Simulation summary

Ag₄Cr [P1̄], in the unit cell of CrPt₄ | BEEF-vdW | magnetic moment 0.0 Bohr magnetons per atom
B2 PdMn [Pm3̄m], (111) in-plane biaxial strain of -1% | r2SCAN+SOC (remark: not the ground state) | magnetic moment 2.3 Bohr magnetons per atom
FeCuSr₂O₃Se [P4/nmm], in the unit cell of Ca₂CuFeO₃Se | hybrid DFT (HSE06) | magnetic moment 0.6 Bohr magnetons per atom
FeAs (iron arsenide) [P6₃/mmc] | DFT-PBEsol (remark: not the ground state) | magnetic moment 0.4 Bohr magnetons per atom
YFeCd5 [P4/mmm], +0.8% biaxial strain in the (110) plane | HSE12 (remark: not the ground state) | magnetic moment 0.0 Bohr magnetons per atom
Fe2AsI [R3m] | rev-vdW-DF2 (remark: doubtful: the run may have ended in a false, metastable or unconverged electronic or spin state) | magnetic moment 1.1 Bohr magnetons per atom
PdMnO2 [R-3m] | DFT-PBEsol | magnetic moment 0.5 Bohr magnetons per atom
Fe₂In₂SbTe₃ [Imm2] | DFT-PBEsol | magnetic moment 0.7 Bohr magnetons per atom
MnAu4Zn3 [I4/mmm] | OFR2 | magnetic moment 0.5 Bohr magnetons per atom
VF₃Cl [Pm3̄m] | DFT-PBEsol (remark: doubtful: the run may have ended in a false, metastable or unconverged electronic or spin state) | magnetic moment 0.4 Bohr magnetons per atom
Ni₅Co₂Fe₅ [C2/m], under +2.25% shear between [010] and [001] | HSEsol | magnetic moment 1.9 Bohr magnetons per atom
FePdS2 [P-6m2], -3% uniaxial strain along [0001] | DFT (LDA) | magnetic moment 0.0 Bohr magnetons per atom
PtCoIr₂ [P4mm], magnetic configuration: parallel | WC | magnetic moment 0.4 Bohr magnetons per atom
Mn₃CoFe₂ [P2/m], in the unit cell of Fe₂CoPt₃ | optPBE-vdW | magnetic moment 2.9 Bohr magnetons per atom
Ta₂TiScO₈ [P2] | DFT (r2SCAN) | magnetic moment 0.1 Bohr magnetons per atom
CrHgO2 [R-3m], spins up-up-down-down | LDA (VWN) | magnetic moment 0.0 Bohr magnetons per atom
Pt₂RhAg₅ [P3m1] | r2SCAN-L | magnetic moment 0.0 Bohr magnetons per atom
Al₂Ni₅Fe [I4/mmm] | DFT-PBEsol | magnetic moment 0.5 Bohr magnetons per atom
Pd₆CoFe [P4/mmm], (001) in-plane biaxial strain of -2.25% | MS-B86bl (remark: doubtful: the run may have ended in a false, metastable or unconverged electronic or spin state) | magnetic moment 0.9 Bohr magnetons per atom
CrRh6Pt [P4/mmm] | MS-PBEl | magnetic moment 0.1 Bohr magnetons per atom
MnAuO₂ [R3̄m] | mBEEF | magnetic moment 1.0 Bohr magnetons per atom
ZnCo₃Mn₂ [P3̄m1] | SOGGA | magnetic moment 1.2 Bohr magnetons per atom
CeZnMg [P63/mmc] | DFT-PBEsol | magnetic moment 0.3 Bohr magnetons per atom
CuCo4 [I4/m] | DFT (r2SCAN) | magnetic moment 1.4 Bohr magnetons per atom
Co3Pt2 [P-3m1], -1.5% biaxial strain in the (0001) plane | rSCAN | magnetic moment 1.1 Bohr magnetons per atom
Fe₆CN₂ [P3̄1m], at 5 GPa | DFT-PBEsol | magnetic moment 0.9 Bohr magnetons per atom
CoPtCu6 [P-6m2], on the lattice of CoPtNi6 | DFT (r2SCAN) | magnetic moment 0.2 Bohr magnetons per atom
UAs₂ (uranium diarsenide) [Pnma] | v2-sregTM | magnetic moment 0.7 Bohr magnetons per atom
FeCrSr₄O₆ [C2/m], -0.8% uniaxial deformation along [001] | DFT (LDA) | magnetic moment 0.0 Bohr magnetons per atom
Co₄P₆N₁₂O [I4̄3m] | DFT-PBEsol (remark: not the ground state) | magnetic moment 0.5 Bohr magnetons per atom
MnGe3SSe3 [Cm] | DFT (r2SCAN) (remark: not the ground state) | magnetic moment 0.6 Bohr magnetons per atom
C₁₀H₁₀FeN₄O₁₀ [P1̄], at 3 GPa | B3LYP | magnetic moment 0.1 Bohr magnetons per atom